First-principles data

Crystal & Theory & d(C_ads–Ru_surf), shortest [Å] & max. C-C bond length (adsorbate) [Å] \\
\hline
cyclo[C(CHC)CCCHCHCH] adsorbed on Ru(0001) & rev-vdW-DF2 & 1.96 & 1.45 \\